Simulation summary

formula; symmetry; system; theory; remark; result
Ta4Mo3; C2/m; -; MACE-MPA-0 (machine-learned potential); -; volume 17 Å³/atom
Cd2HgSeTe2; P3m1; neutral Hg-on-Cd antisite (next to 3 Se and 1 Te), 36-atom cell; r²SCAN; -; "mean outward shift of the defect site's first shell of neighbours 0.022 Å; largest shift of a host atom 0.059 Å"
AuNiBi2; P-3m1, No. 164; (10-10)-oriented surface, 11.3 Å film; r²SCAN; -; surface energy 0.5 J/m2
Pt3Ti2NiAl9; R3, No. 146; -; SevenNet-l3i5 (machine-learned potential); -; volume 16 Å³/atom
Ti2Ga; I4/mmm, No. 139; Si substituting for Ga, 1 in 9; HSE06; -; substitution energy -0.2 eV
KMo2O2Cl7; C2/c; F substituting for Cl (site 4 of 4), 1 in 14; r²SCAN; -; "calculated widest gap near the Fermi level 1.469 eV; calculated gap between filled and empty levels 1.469 eV"
Nb2CoIrPb2; P-4m2; -; PBEsol; -; bulk modulus 165 GPa
Zr2VCo2Cu; C2/m; -; PET-OMat-S (machine-learned potential); -; bulk modulus 148 GPa
Cd2HgO3; Cm, No. 8; neutral Cd self-interstitial, 30-atom cell; r²SCAN; -; largest shift of a host atom 1.778 Å
ZrTiGe; I4/mmm, No. 139; -; PBEsol+DMFT; -; "largest lasting moment of a d shell in the paramagnet 0.333 μB; largest instantaneous moment of a d shell 1.666 μB; mass enhancement of the quasiparticles 1.251"
Mg2CdZn2O5; I-4m2, No. 119; -; r²SCAN; -; "lattice constant a 3.290 Å; lattice constant c 23.29 Å"
MnTiVS4; Cm, No. 8; (010)-oriented surface, 6.5 Å film; PBEsol; doubtful; work function 5.0 eV
Ca3Ag2Ge4; C2/m; (010) surface, 4.4 Å film; PBEsol; -; surface energy 0.9 J/m2
TaRh5Ga4; P4/mmm, No. 123; (110)-oriented surface, 6.2 Å film; r²SCAN+SOC; doubtful; density of states within about 0.2 eV of the Fermi level 0.624 states/eV per atom
Pt2S3Se; Cm, No. 8; atomically thin sheet, 2 layers; r²SCAN-L; -; calculated smallest direct gap 1.337 eV
WTi2VC4; C2/m, No. 12; -; r²SCAN; -; "lattice constant a 10.10 Å; lattice constant b 3.027 Å; lattice constant c 5.234 Å; density 7.976 g/cm³; mean distance to the nearest neighbour 2.123 Å; β of the conventional cell 99.98 °"